r²SCAN+rVV10 and r²SCAN gives Ba2ZnBi2 [Ibam] a ⟨ε∞⟩ of 12.06.
r²SCAN + SOC gives positive charge carriers (holes) in cubic PbTiO3 a maximum power factor divided by relaxation time at 300 K of 9.8 ×10¹⁰ W/(m K² s), a maximum power factor divided by relaxation time at 600 K of 26 ×10¹⁰ W/(m K² s) and a maximum power factor divided by relaxation time at 900 K of 59 ×10¹⁰ W/(m K² s).
DFT (r2SCAN) predicts that orthorhombic CaAgAsO4 [Cmcm] has an average vibrational frequency of the silver atoms of 82 cm^-1, an average vibrational frequency of the calcium atoms of 216 cm^-1, an average vibrational frequency of the arsenic atoms of 323 cm^-1 and an average vibrational frequency of the oxygen atoms of 433 cm^-1.
DFT (r2SCAN) predicts that orthorhombic LiSrAs [Pnma] has a specific isochoric heat capacity cv at T = 298 K of 0.408 J/g·K.
DFT (r2SCAN) predicts that cubic Zn4B6O12Te [I-43m] has an avg. on-site spring constant k of Zn of 182 N/m, an avg. on-site spring constant k of B of 465 N/m, an avg. on-site spring constant k of O of 388 N/m and an avg. on-site spring constant k of Te of 182 N/m.
HSE06 + SOC predicts that positive charge carriers (holes) in monoclinic ordered Sn0.5Ge0.5PO4 [C2/m] has a S at carrier concentration 1e+18 cm⁻³ and T = 900 K of 803 uV/K, a S at carrier concentration 1e+19 cm⁻³ and T = 900 K of 605 uV/K, a S at carrier concentration 1e+20 cm⁻³ and T = 900 K of 406 uV/K and a S at carrier concentration 1e+21 cm⁻³ and T = 900 K of 209 uV/K.
hybrid DFT (HSE06) gives orthorhombic BaP10 [Cmc21] an electronic dielectric constant of 8.13, an index of refraction of 2.85, a Δn of 0.426, a sub-gap reflectivity R of 0.231 and an electronic part of the polarisability (αel) of 42.5 Å³ per formula unit.
r²SCAN+rVV10 predicts that orthorhombic BaGdCuTe3 [Cmcm] has a computed Eg^dir of 1.09 eV and a computed electronic band gap Eg with SOC included of 0.57 eV.
DFT (r2SCAN) gives Ba2La4CuPtO10 [Cmmm] an rms vibrational amplitude of Cu in the a direction at 298 K of 0.078 Å, a u_rms(Cu) along b at 298 K of 0.069 Å, an rms vibrational amplitude of copper in the c direction at 298 K of 0.061 Å, an rms vibrational amplitude of Pt in the a direction at 298 K of 0.060 Å, a u_rms(Pt) along b at 298 K of 0.071 Å and an rms vibrational amplitude of platinum in the c direction at 298 K of 0.055 Å.
r²SCAN+rVV10 predicts that GaSe2 [P1] (at 300 K) has a lattice thermal conductivity (κl) along [100] of 6.2 W/m-K, a κL along b of 2.4 W/m-K and a κ_lat (c axis) of 3.1 W/m-K.
hybrid DFT (HSE06) predicts that triclinic Sc11Nb3O24 [P1] has an electronic dielectric constant of 4.45, an index of refraction of 2.11, a Δn of 0.055, a sub-gap reflectivity R of 0.127 and an electronic part of the polarisability (αel) of 55.1 Å³ per formula unit.
HSE06 + SOC gives positive charge carriers (holes) in monoclinic Bi2WO4(TeO3)2 [C2/c] a S at carrier concentration 1e+18 cm⁻³ and T = 300 K of 577 uV/K, a S at carrier concentration 1e+19 cm⁻³ and T = 300 K of 381 uV/K, a S at carrier concentration 1e+20 cm⁻³ and T = 300 K of 201 uV/K and a S at carrier concentration 1e+21 cm⁻³ and T = 300 K of 72 uV/K.
DFT (r2SCAN) gives AlB2-type CrB2 a combined compliance S11 + S12 (0 K) of 1.48 1/TPa, an elastic compliance S13 at 0 K of -0.24 1/TPa and an elastic compliance S33 at 0 K of 2.65 1/TPa.
PBEsol on HSE06 bands + SOC predicts that positive charge carriers (holes) in rhombohedral ordered LiTa0.5Nb0.5O3 [R3] (remark: The conductivity mass isn't shown to be converged with the carriers' mesh of wavevectors; Along at least one direction, the mobility isn't converged) has an effective DOS at 300 K of 13 ×10¹⁹ per cm³, a modeled Seebeck coefficient at a carrier concentration of 1 × 10¹⁸ cm⁻³ and 300 K of 620 uV/K, a modeled maximum power factor at 300 K of 5.8 μW/(cm K²), an electronic dielectric constant of 4.50, a low-frequency dielectric constant ε(0) of 36.2 and a phonon cutoff energy of 109 meV.
DFT (r2SCAN) gives beta-HgCrO4 a distance to the convex hull of 0.0 meV/atom, a cohesive energy of 3.87 eV atom⁻¹, a density ρ of 5.84 g/cc and an E_form (SOC) of -1.314 eV atom⁻¹. In experiments on HgCrO4 (monoclinic), the density is 6.06 g/cm³ (298 K).
DFT (r2SCAN) gives tetragonal CuMg2AlSe4 [I-42m] a root-mean-square displacement of Cu along one axis at 298 K of 0.143 Å, a root-mean-square displacement of Mg along one axis at 298 K of 0.117 Å, a root-mean-square displacement of Al along one axis at 298 K of 0.102 Å and a root-mean-square displacement of Se along one axis at 298 K of 0.104 Å.
r²SCAN+U predicts that triclinic SrMn2(P2O7)2 [P-1] has a magnetization M of 0.00 Bohr magnetons per atom.
r²SCAN+rVV10 predicts that rhombohedral CdIn4P4S [R3m] (at a temperature of 300 K) has a median mean free path (MFP) of heat-conducting phonons of 180 nm, a median group velocity vg of the heat carriers of 2.2 km s⁻¹ and a median phonon lifetime (heat-carrying modes) of 86 ps.
r²SCAN+rVV10 gives tetragonal Ba(OH)Br·2H2O [P4/nmm] an rms vibrational amplitude of barium in the c direction at 298 K of 0.127 Å, a u_rms,⊥c(Ba, 298 K) of 0.108 Å, an rms vibrational amplitude of oxygen in the c direction at 298 K of 0.146 Å, a u_rms,⊥c(O, 298 K) of 0.131 Å, an rms vibrational amplitude of hydrogen in the c direction at 298 K of 0.175 Å and a u_rms,⊥c(H, 298 K) of 0.194 Å.
DFT (r2SCAN) predicts that β-Li2TiO3 [C2/c] has an εs of 30.4. Measurements on Li2TiO3 (C2/c) find a static permittivity of 22.2 (β, monoclinic, ceramic, microwave frequency, sintered at 1250 C, not fully dense (3.183 g/cm3)).
r²SCAN + SOC predicts that monoclinic Tl2PbZrSe4 [C2/c] (remark: The undoped crystal's own electrons and holes change the coefficient by 10 μV/K or more up to 10¹⁸ per cm³ at 900 K, and the second set's often at heavier doping and lower temperature too. Those values hang on the gap, and on giving electrons and holes the same relaxation time. r2SCAN usually makes a gap too narrow. HSE06 gives these bands a gap of 0.82 eV) has a number density of carriers of each sign without doping at 300 K of 2.4e+13 cm⁻³, a number density of carriers of each sign without doping at 600 K of 3.5e+16 cm⁻³ and a number density of carriers of each sign without doping at 900 K of 6.2e+17 cm⁻³.
DFT (r2SCAN) predicts that hexagonal CuAuGa2O4 [P-6m2] has an elastic modulus c11 of 265 GPa, an elastic modulus c12 of 100 GPa, an elastic modulus c13 of 109 GPa, an elastic modulus c33 of 489 GPa and an elastic modulus c44 of 29.9 GPa.
r²SCAN+rVV10 gives triclinic As2Se3 [P-1] (at a temperature of 300 K) a median vg of heat-carrying phonons along the κ_max direction of 1.0 km s⁻¹ and a median phonon lifetime (heat-carrying modes, κ_max direction) of 7.0 ps.
r²SCAN + SOC gives positive charge carriers (holes) in monoclinic YAgMo2O8 [C2/m] a S at carrier concentration 1e+18 cm⁻³ and T = 600 K of 743 uV/K, a S at carrier concentration 1e+19 cm⁻³ and T = 600 K of 545 uV/K, a S at carrier concentration 1e+20 cm⁻³ and T = 600 K of 346 uV/K and a S at carrier concentration 1e+21 cm⁻³ and T = 600 K of 148 uV/K.